Simulation summary

When the (010) surface of InAl2As3 (Cc) (12.3 Å film) is calculated with DFT (PBEsol), the conduction band minimum below the vacuum level is 4.19 eV.

We ran WC on the CsBr₂(110) surface (I4/mmm) (10.3 Å film) and found that its specific surface energy is 0.10 J/m2.

We ran BEEF-vdW on the neutral v_Ir defect in Sc₄IrNiCu₂ (R3̄m) (32-atom cell, from the pure elements) (remark: doubtful: it includes the strain energy of another functional's geometry) and found that its formation enthalpy is 2.94 eV.

We ran HSE06+D3(BJ) on Hf₃Ti₂Se₁₀ (P3̄m1) and found that its calculated largest gap near EF is 0.568 eV and its calculated gap between the highest occupied and lowest unoccupied levels is 0.568 eV.